Crystal, Symmetry, Method, Remark, Energy of mixing from MgO and MgS in the Fm-3m structure [meV/atom]
Mg2OS, P4/mmm, revTPSS, doubtful: the cell and its end members may not have kept one structure, 376.5